Computed values

At the r²SCAN+rVV10 level, Li2PbPuCl8 (No. 2) shows a volume of 26.8 Å³ per atom.